DFT results

[HSE06 ΔSCF on r2SCAN+rVV10 geometries] clean α-Al2O3(0001) surface, surface Al atom (bonded to 5 O; 0.7 Å below the adsorbate-free surface's top heavy atom) beside reacted SiF2 (split into Si (on O) and 2 × F (on Al)), coverage 0.73 × 10¹⁴ cm⁻² (remark: its lab check passed, but had no case like this; other products may be lower): EB(Al 2p3/2) − EB(substrate Al 2p3/2) = 0.10 eV